Simulation summary

crystal & symmetry & method & remark & formation energy referenced to the Fm3̄m phases of Ba₂UNiO₆ and Sr₂UNiO₆ [meV/atom] \\
\hline
cubic BaSrUNiO₆ & F4̄3m & LDA+U & doubtful: it includes the strain energy of another functional's geometry & 3.953 \\